The open step along [1-100] on the (0001) surface of titanium in #194 (single-layer height, without reconstruction) was studied in PBEsol (remark: the same calculation in r2SCAN+rVV10 missed its lab check), where its ratio of step energies (this one's per length to that of the close-packed steps (A and B in turn)) equals 1.23 and its step formation energy per length (extrapolated to an isolated step from terraces 2.9 to 8.0 Å wide) equals 95.1 meV/Å.